[DFT-r2SCAN] CaIrAl4Si2 [P4/mmm, tetragonal], indium on the silicon site (InSi), on 1 of 8 sublattice sites: density of states within about 0.4 eV of the Fermi energy = 0.218 states/eV per atom
[DFT-r2SCAN] Ta6IrRh [Pm-3, cubic]: density of states within about 0.4 eV of the Fermi energy = 0.536 states/eV per atom, mixing enthalpy with respect to Pm-3n Ta3Ir and Pm-3n Ta3Rh = 0.845 meV atom⁻¹
[optPBE-vdW] TaNb2WO8 [Imm2, orthorhombic]: density of states within about 0.4 eV of the Fermi energy = 0.429 states/eV per atom
[DFT-PBEsol] Fe4CoPd2Ni [I4/mmm, tetragonal]: density of states within about 0.4 eV of the Fermi energy = 0.899 states/eV per atom, spin polarization ratio near the Fermi energy = -45.42 %, largest local magnetic moment (spin contribution) = 2.775 μ_B
[DFT-PBEsol] W2N3, carbon on the nitrogen site (CN) (3-fold site) in a sheet, on 1 of 21 sublattice sites: density of states within about 0.4 eV of the Fermi energy = 0.397 states/eV per atom
[DFT-HSE06] ZrNi2Si2 [I4/mmm, tetragonal], tin on the nickel site (SnNi), on 1 of 10 sublattice sites: density of states within about 0.4 eV of the Fermi energy = 0.292 states/eV per atom
[DFT-r2SCAN] Y2Co2Ga [C2/m]: density of states within about 0.4 eV of the Fermi energy = 0.719 states/eV per atom, spin polarization ratio near the Fermi energy = -23.07 %, largest local magnetic moment (spin contribution) = 1.267 μ_B
[DFT-r2SCAN] Sn3Si2 [Imma, orthorhombic], neutral tin on the silicon site (SnSi) (site 1 of 2), supercell size: 30 atoms: density of states within about 0.4 eV of the Fermi energy = 0.074 states/eV per atom